First-principles data

AgAu2Zn [P4/mmm] by r²SCAN+D3(BJ) → calculated band gap 0.00 eV
LiBaSb [P-6m2], on the lattice of LiBaAs by PBEsol (remark: without LO-TO splitting) → highest phonon wavenumber at q = 0 (without LO–TO splitting) 451 cm^-1
AlCu6Ta [P4/mmm], on the lattice of TaPd6Al by r²SCAN+SOC → electronic DOS in a window of about ±0.2 eV centered on the Fermi energy 0.631 states/eV per atom
La3Zn [P4/mmm] by r²SCAN → theoretical density 6.297 g/cc, mean distance to the closest neighbouring atom 3.360 Å, a-axis length 3.792 Å, length of lattice vector c 8.842 Å, mean bond length between the Zn site and its 8 nearest neighbours 3.230 Å